Computed values

r2SCAN predicts that the Na2Mg(CO3)2(01-12) surface (R-3, No. 148) (top layer O, then Na) has a shift of the outer O atoms toward the vacuum, relative to the slab midplane of 0.09 Å. r2SCAN with HSE06 band edges predicts that Li on Zn's site in Zn2WO4 (C2/c) (in the growth that favours it most) has an E_form (E_F at midgap) of 0.80 eV. r2SCAN gives the RhGa3(100) surface (P42/mnm, No. 136) (top layer 2 Ga, then Rh) a work function of 4.02 eV. r2SCAN predicts that the InSb(P2O7)2(001) surface (Pna21, No. 33) (top layer O, then O and O, from the bulk band edges) has an electron affinity (EA) of 6.18 eV. r2SCAN with HSE06 band edges predicts that an oxygen self-interstitial in Ba2SrSeO6 (Fm-3m, No. 225) (defect formation energy minimized over growth conditions) (remark: further charges may be stable) has a formation energy at the VBM for charge state 0 of 2.70 eV, a formation energy at the VBM for charge state -1 of 6.19 eV and a formation energy at the VBM for charge state -2 of 9.74 eV. HSE06 predicts that zinc interstitial migration in orthorhombic Si2N2O (+2 charge state) (remark: this method missed its lab check) has a migration barrier along [0 0 1] of 0.60 eV. r2SCAN+rVV10 predicts that the MnSn4Te5(100) surface (I4, No. 79) (top layer Te, then Sn) has a m_loc of the uppermost Mn sites of 4.41 Bohr magnetons. HSE06 gives the sodium–potassium complex (Na_Sn–K_Sn) in α-SnO (P4/nmm, No. 129) a binding energy (positive means attraction) for (K_Sn-Na_Sn)^2- from K_Sn^- + Na_Sn^- of -0.16 eV.